* Sn2Si4C3Ge3 (P3m1, no. 156), neutral carbon vacancy (V_C) (site 2 of 3), 36-atom supercell, referenced to the pure elements: PET-OMat-S (machine-learned potential) formation energy 0.24 eV